formula  functional  result
ScAlO₃(001) (Pnma)/Ca₃V₂O₈(100) (C2/m) stack  r2SCAN+rVV10  work of separation W_sep 1.87 J/m^2; minimum interfacial distance 2.08 angstrom; interface dipole potential step ΔV 0.648 eV
Fe₃Al₂Si₄(010) (Cmcm)/CuAl₂(211) (I4/mcm) stack  r2SCAN+rVV10  work of separation W_sep 2.86 J/m^2; minimum interfacial distance 2.39 angstrom; contact potential difference -0.263 eV